Computed values

BaCo2F6 in P-31m, +2.4% uniaxial deformation along [11-20] by DFT-HSE06 (remark: without LO-TO splitting) -> highest optical phonon frequency at Γ 438 1/cm